compound, space group, case, theory, lowest zone-center optical phonon frequency (negative if imaginary) [1/cm]
hcp Pd, P63/mmc, "+2% biaxial strain in the (10-10) plane, other dimensions held", GFN1-xTB (tight binding), 52.01